ordered In0.25Al0.75Sb [No. 160], (11-20) slab, film 8.8 angstroms in thickness; DFT-r2SCAN; EA 3.99 eV
MoW2S4Te2, neutral S vacancy (V_S) (site 4 of 4) in a sheet, 27-atom simulation cell; DFT-HSE06 (remark: doubtful); EA 3.58 eV
MgZnSe2 [Pna21], (110) surface, 10.7 Å film; DFT-PBEsol; EA 3.76 eV
antifluorite magnesium germanide, (1 1 1) slab, film 7.4 angstroms in thickness; DFT (LDA); EA 2.73 eV